With r²SCAN+U, we obtain for Rb4ScCr2F12 (Cm) a maximum magnetic moment on an individual atom of 3.14 Bohr magnetons, a saturation magnetic polarisation J_s of 0.00 T and a magnetic energy difference ΔE = E_other − E_FM (lowest-energy other order) of -6 meV per magnetic atom.
With DFT (r2SCAN), we obtain for Au2Gd2Mg (P4/mbm) a maximum magnetic moment on an individual atom of 7.16 Bohr magnetons, a saturation magnetic polarisation J_s of 1.47 T, an unsigned degree of spin polarisation at E_F of 1 % and a magnetic energy difference ΔE = E_other − E_FM (lowest-energy other order) of 4 meV per magnetic atom.
With r²SCAN+rVV10, we obtain for RbCrCl3 (Pm-3m) a maximum magnetic moment on an individual atom of 3.52 Bohr magnetons, a saturation magnetic polarisation J_s of 0.39 T, an unsigned degree of spin polarisation at E_F of 100 % and a magnetic energy difference ΔE = E_other − E_FM (lowest-energy other order) of 60.8 meV per magnetic atom.
Calculations on FeO6RuSr2 (I4/mmm) with r²SCAN+U yield a maximum magnetic moment on an individual atom of 3.87 Bohr magnetons, a saturation magnetic polarisation J_s of 0.00 T and a magnetic energy difference ΔE = E_other − E_FM (lowest-energy other order) of -96 meV per magnetic atom.